DFT results

compound; space group; case; theory; remark; result
MgTeS3; P6_3; -; r2SCAN+rVV10; -; total magnetic moment per atom 0.0 μB/atom
Sc3ZrC3O; Pmmm; -; r2SCAN; -; "volumetric mass density 4.65 g/cm^3; energy relative to competing phases 64 meV atom⁻¹; crystal binding energy relative to isolated atoms 6.84 eV atom⁻¹; DOS(E_F) 0.32 per eV per atom"
(20-21) Zr2BAs surface; P6_3/mmc; -; r2SCAN; -; surface formation energy 1.8 J/m²
La8LuAgSi6O26; P3; -; r2SCAN; -; ΔE_f -3.4 eV atom⁻¹
KBa2FeGe2O8; P-3m1; -; r2SCAN+U; -; "maximum local moment m_max 4.07 Bohr magnetons; μ_0M 0.00 T; magnetic energy difference ΔE = E_other − E_FM (lowest-energy other order) -9 meV per magnetic atom"
(100) Hf3ON surface; Fddd; -; PBEsol; -; workfunction 3.1 eV
La6RhO12; R-3; -; r2SCAN; -; V/N 16 A^3/atom
ScHf3Ni2; Fd-3m; -; r2SCAN; -; bulk elastic modulus 111 GPa
Cs4Pd; P4/mcc; -; r2SCAN+rVV10; -; "maximum local moment m_max 0.02 Bohr magnetons; μ_0M 0.02 T; absolute DOS spin polarization at E_F 21 %"
CoWN2; P63/mmc; -; r2SCAN; -; "maximum local moment m_max 2.27 Bohr magnetons; μ_0M 0.00 T; absolute DOS spin polarization at E_F 0.00 %; magnetic energy difference ΔE = E_other − E_FM (lowest-energy other order) -71 meV per magnetic atom"
LiZr4S7; R3m; -; r2SCAN+rVV10; -; "spin polarization P of the electric current (P < 0 for minority spin) 0.00 %; root-mean-square band velocity at E_F 5.61 10⁵ m/s; smallest principal value of the plasma frequency tensor 0.06 eV; ρλ figure of merit 28.5 10⁻¹⁶ Ω m²; minimum ρλ over the transport axes 19.0 10⁻¹⁶ Ω m²; plasma frequency for light polarized along a 3.90 eV"
Na3Sm4BiRh5Ta3O24; P2_1/m; -; r2SCAN; -; ΔE_f -2.4 eV atom⁻¹
chalcopyrite magnesium silicon nitride; I-42d; -; r2SCAN, for one domain at 0 K; -; magnitude of the longitudinal piezoelectric coefficient d_33 along c 0.0 pC/N
LiCrO2; Pnma; temperature: 300, grain: 20; Boltzmann equation in r2SCAN+rVV10; without scattering by spins; "orientation-averaged phonon thermal conductivity at room temperature from r²SCAN Boltzmann transport calculations 15.98 W/(m·K); lattice thermal conductivity along the least conductive direction at room temperature (BTE, r2SCAN) 12.94 W/(m·K); κ_L,max/κ_L,min at room temperature (r2SCAN, BTE) 1.65; direction-averaged lattice thermal conductivity κ_L for 20 nm grains at room temperature from dispersion-corrected r2SCAN 7.1 W/(m·K)"
BaLaNb2O3N3; Pmc2_1; -; HSE06; -; "theoretical direct band gap 2.56 eV; theoretical band gap including spin-orbit coupling 2.53 eV; volumetric mass density 6.70 g/cm^3; energy relative to competing phases 7 meV atom⁻¹"
GaRuO4; P2_1/c; -; r2SCAN; -; ΔE_f -1.5 eV atom⁻¹